With LAK, we obtain for SiC (Pmma, no. 51) a density of states within about 0.2 eV of the Fermi level of 0.179 states/eV per atom.
Calculations on Hf3SnS8 (P-3m1, no. 164) with PBE+D3(BJ) yield a volume of 22 Å³/atom.
Calculations on PbSiSb2 (R3m) (at 1 GPa) with DFT-LDA yield a mean Fermi velocity of 9.176 10⁵ m/s.
With GGA-PBEsol, we obtain for Ca2ZrTiO6 (I4/m) (remark: without LO-TO splitting) a highest zone-center phonon frequency of 821 cm-1.
Calculations on Ag3Hg3Sn2 (Pmm2, no. 25) with PET-OMAD-S (machine-learned potential) yield a shear modulus (Hill average) of 5.45 GPa and a Young's modulus (Hill average) of 15.85 GPa.
Calculations on Ba2ZrTiO6 (P4mm, no. 99) with SevenNet-0 (machine-learned potential) yield an elastic constant C44 of 80.71 GPa, a Poisson's ratio (Hill average) of 0.251, a longitudinal speed of sound in a polycrystal of 6.368 km/s, a transverse speed of sound in a polycrystal of 3.673 km/s and an elastic Debye temperature of 498.2 K.
Calculations on Li2NiW2O8 (P-1, no. 2) ((010) biaxial strain, ε = -0.5%) with GGA-PBE yield a net magnetic moment of 0.2 μB/atom.
Calculations on Y2Sc5InN8 (P4/mmm, no. 123) with r²SCAN yield a shear modulus (Hill average) of 138.5 GPa, a Young's modulus (Hill average) of 335.9 GPa, an elastic constant C11 of 359.9 GPa, an elastic constant C12 of 103.7 GPa and an elastic constant C13 of 114.5 GPa.
Calculations on Cs2ScTa2O8 (P4/mmm, no. 123) with SevenNet-0 (machine-learned potential) yield a volume of 18 Å³/atom.
With DFT-LDA, we obtain for V6PN2 (P312, no. 149) a theoretical band gap of 0.0 eV.
Calculations on ordered Sn0.25Ge0.75Se (Cc, no. 9) with r²SCAN+rVV10 (remark: doubtful: it includes the strain energy of another functional's geometry) yield an energy relative to the Pm order of -3.595 meV/atom.
With PET-OMat-S+D3(BJ) (machine-learned potential), we obtain for ordered Mg0.5Zn0.5O (P4/mmm, no. 123) a lowest optical phonon at the zone centre (negative if imaginary) of 186.1 cm⁻¹.